{"compound": "Al2CuIrMo2", "space_group": "#22", "method": "DFT-LDA", "density of states within about 0.2 eV of the Fermi level [states/eV per atom]": 0.449}
{"compound": "ZrTiTe4", "space_group": "C2/m", "method": "DFT-LDA", "density of states within about 0.2 eV of the Fermi level [states/eV per atom]": 0.412}
{"compound": "Ni5Ta", "space_group": "#65", "system": "in the VNi5 lattice", "method": "PBEsol+SOC", "density of states within about 0.2 eV of the Fermi level [states/eV per atom]": 0.731}
{"compound": "NbRu3", "space_group": "#139", "method": "MS0", "density of states within about 0.2 eV of the Fermi level [states/eV per atom]": 0.979, "mean Fermi velocity [10⁵ m/s]": 4.850}
{"compound": "anti-ThCr2Si2-type BiLa2O2", "system": "sheared by +1.12% between the [001] and [100] axes", "method": "DFT-LDA", "density of states within about 0.2 eV of the Fermi level [states/eV per atom]": 0.156, "energy relative to the unstrained cell [meV/atom]": 0.246, "shear stress [GPa]": 0.313}
{"compound": "Mo2ReSSe5", "space_group": "#8", "system": "(001) in-plane biaxial strain of -1.6%", "method": "DFT-LDA", "density of states within about 0.2 eV of the Fermi level [states/eV per atom]": 0.448}
{"compound": "Al2AsIn2Sb3", "space_group": "#160", "system": "in the In2Al2PSb3 lattice", "method": "optB86b-vdW", "density of states within about 0.2 eV of the Fermi level [states/eV per atom]": 0.037}
{"compound": "MgZr3N4", "space_group": "I4/mmm", "method": "r²SCAN", "density of states within about 0.2 eV of the Fermi level [states/eV per atom]": 0.215}